Calculated properties

RPBE run on SiH3Me adsorbed on bare Cu(111), coverage 1.14 per nm², intact finished: shortest bond length between an H atom of the adsorbate and an Cu atom of the surface = 1.66 angstrom